Simulation summary

crystal & system & functional & remark & quadrupole coupling C_Q of ⁷¹Ga [MHz] & field-gradient asymmetry η \\
\hline
amorphous InGaZnO4 of low density (5.24 g/cm³) & Ga atom (bonded to 4 O; 3.59 Å from the defect) at interstitial H (charge -1; as a hydroxyl; nearest metals Zn at 2.4 Å, Zn at 2.4 Å, Ga at 2.6 Å, In at 2.9 Å and In at 3.5 Å) & DFT (r2SCAN) & such values missed their lab check; a learned potential made the glass; it may ionize in a larger cell; metals trap two of the electrons, and in HSE06 such forms are almost never as stable as charge +1 & 21.4 & 0.66 \\